1. gas-phase reaction [ZnPh2]2 → 2 ZnPh2: a collision-limit estimate on r2SCAN-D4//PBE0-D3(BJ) (remark: not checked against measurements; the dimer is a loose pair; at the collision or kT/h limit) upper-bound log10 k(p→∞) at 200 °C, with k in s⁻¹ 13.0
2. Mg atom inserted into amorphous GeO2, q = +2, midgap Fermi level, mean over the most stable site in each supercell: HSE06 on r2SCAN geometries (remark: not checked against measurements; a learned potential made the glass) E_sol (ref. free Mg atom) -5.52 eV
3. amorphous HfO2 with 6.7 OH per nm², (cyclopentadienyl)tris(dimethylamido)hafnium adsorbed on a full inhibitor layer of acetylacetone (enol) (bound by Hacac + OH* → C5H7O2* + H2O; 3.3 per nm²), less one molecule per cell,, 1.19 nm² cell: transition-state theory on r2SCAN+rVV10 (remark: not checked against measurements; one patch of a glass that a learned potential made; with estimated vibrations) log10 of the molecular desorption rate constant in s⁻¹ at 150 °C 11.6
4. H/Ru(0001) (1 ML, fcc hollow), C atom (in CH4, which has no bond to the surface; bonded to 4 H) of reacted CH3 (turned into CH4 (with H from the slab, with no bond to the surface)), coverage 0.99 × 10¹⁴ cm⁻²: r2SCAN on r2SCAN+rVV10 geometries (remark: other products may be lower) C Bader charge (ground state) -0.08 e, Bader charge of C with the core hole (hole charge included) -1.15 e, Bader electron gain ΔN of the adsorbate in response to core ionization (overestimates the transferred charge) 0.13